Calculated properties

rev-vdW-DF2 run on CaYPt4Sn2 in P-6m2, (11-20) surface, 4.5 Å film (remark: doubtful) finished: density of states within about 0.2 eV of the Fermi level = 0.582 states/eV per atom
hybrid DFT (HSE06) run on SrZn2In in R3m, (11-20) surface, 8.8 Å film (remark: doubtful) finished: density of states within about 0.2 eV of the Fermi level = 0.477 states/eV per atom
r2SCAN+SOC run on tetragonal BaLa4 in I4/mmm finished: density of states within about 0.2 eV of the Fermi level = 1.492 states/eV per atom
hybrid DFT (HSE06) run on monoclinic Pt2Pd3Zn2 in C2/m finished: density of states within about 0.2 eV of the Fermi level = 0.365 states/eV per atom